ordered Ni2Sn0.5Si0.5O4 (F-43m), at a pressure of 2 GPa; SevenNet-l3i5 (machine-learned potential); V/N: 10 A^3/atom